When an As atom (bonded to 3 Pd of the surface) of reacted AsH3 (split into As (on Pd) and 3 × H (on Pd)) on bare Pd(111) surface (θ = 0.95 nm⁻²) is calculated with RPBE ΔSCF on r2SCAN+rVV10 geometries (remark: its lab check passed, but had no case like this; its calibration, in a metal, may not carry over; other products may be lower), the BE(As 3d5/2) relative to the Fermi edge with single-line experimental calibration is 40.87 eV. We ran PBEsol ΔSCF on r2SCAN+rVV10 geometries on a surface As atom (bonded to Ga and As, and to Cl of the adsorbate; 0.1 Å above the adsorbate-free surface's top heavy atom) beside reacted ClF3 (split into Cl (on As and In), F (on Ga), F (on In) and F (on Ga and In)) on bare In0.5Ga0.5As(110) (coverage 0.69 per nm²) (remark: its lab check passed, but had no case like this; the alloy is an ordered stand-in; its calibration, in a metal, may not carry over; other products may be lower; less sure, as electrons probably drifted into a level that the hole pulls down) and found that its binding energy E$_{b}$ of the arsenic 3d5/2 level with respect to the vacuum level of the surface without adsorbates (calibrated to one measured line) is 46.81 eV. When a surface As atom (bonded to 3 Ga, and to W of the adsorbate; 0.3 Å below the adsorbate-free surface's top heavy atom) beside the adsorbed product of the step WF6 → WF5* + F* on bare GaAs (110) substrate (θ = 0.74 nm⁻²) is calculated with PBEsol ΔSCF on r2SCAN+rVV10 geometries (remark: its lab check passed, but had no case like this; its calibration, in a metal, may not carry over; the product may have lower forms; less sure, as electrons probably drifted into a level that the hole pulls down), the binding energy E$_{b}$ of the arsenic 3d5/2 level with respect to the vacuum level of the surface without adsorbates (calibrated to one measured line) is 46.00 eV.